{"formula": "C on O's site with added H near the interface of amorphous SiO2 on amorphous InGaZnO4 (model 2)", "case": "3.7 Å into the amorphous InGaZnO4 from interface 1", "xc": "DFT (r2SCAN)", "remark": "one site in one model; one charge is only metastable; the glass itself may hold the carrier; the passivant doesn't stay bonded at the defect; includes a wider rearrangement of the stack; an unsure charge correction; its depth differs with its charge; the same calculation in HSE06 missed its lab check", "transition level above valence band of amorphous InGaZnO4 (+7/+5) [eV]": 1.96, "transition level above valence band of amorphous InGaZnO4 (+7/-1) [eV]": 1.67, "transition level above valence band of amorphous InGaZnO4 (+5/+3) [eV]": 1.78}
{"formula": "carbon substituting for oxygen together with added fluorine near the amorphous Al2O3/amorphous InGaZnO4 interface", "case": "1.2 angstroms inside the InGaZnO4 (amorphous) from interface 1", "xc": "TASK", "remark": "one site in one model; a metastable level in HSE06; the glass itself may hold the carrier; the defect moves or rebonds away from this site; includes a wider rearrangement of the stack; its depth differs with its charge; the same calculation in HSE06 missed its lab check", "transition level above valence band of amorphous InGaZnO4 (+1/0) [eV]": 1.69}